DFT results

(101) face of alpha-cristobalite SiO2 with 2.4 O-bound trimethylsilyl groups and 2.4 OH groups per square nanometre, surface C atom (bonded to 4 H; 0.7 Å above the adsorbate-free surface's top heavy atom) beside reacted atomic H (turned into CH4 (with CH3 from the slab, with no bond to the surface)), surface coverage 0.61 nm⁻²
functional: r²SCAN+rVV10
remark: one of several forms of this termination; other products may be lower
bond length C-H: 1.09 Å